First-principles data

DFT-PBEsol predicts that Zr3GaSe [Cmcm] has a transverse speed of sound in a polycrystal of 2.223 km/s and an elastic Debye temperature of 272.4 K.
r2SCAN+rVV10+SOC predicts that the Bi(Ta) defect in Zr3TaS8 [R-3m] (1 in 4) has a substitution energy of 2.53 eV.
r2SCAN+rVV10 predicts that the Te(Br) defect (site 4 of 5) in Y6NiBr10 [P-1] (1 in 20) has a net spin moment of the cell of 1 μB and a largest spin moment on one atom of 0.103 μB.
RS-DDH gives strontium tungstate [C2/c] a computed widest gap near the Fermi level of 7.376 eV and a computed gap between filled and empty levels of 7.376 eV.
DFT-r2SCAN predicts that Rh substituting for Fe in K2FeC4O4 [Fddd] (1 in 4) has a net spin moment of the cell of 1 μB and a largest spin moment on one atom of 0.054 μB.
DFT-r2SCAN gives a neutral P vacancy (site 1 of 5) in In7P5As2 [P1] (28-atom cell) a mean outward shift of the defect site's first shell of neighbours of -0.256 Å and a largest shift of a host atom of 0.435 Å.
PET-MAD-S 1.6 (machine-learned potential) gives Mg4CdHg5S2Se8 [Pm] a volume of 27.5 Å³ per atom.
DFT-HSE06 gives M-gadolinium tantalate a computed widest gap near the Fermi level of 5.561 eV, a computed gap between filled and empty levels of 5.561 eV and a largest spin moment on one atom of 6.937 μB.